{"formula": "CuAl2-type Mo2B", "xc": "r2SCAN meta-GGA", "mass per unit volume [g/cm3]": 9.24, "energy above the lowest-energy combination of other phases [meV/atom]": 21, "cohesion energy [eV per atom]": 6.13, "DOS at EF [per eV per atom]": 0.66, "experiment": "density = 9.3 g/cm³"}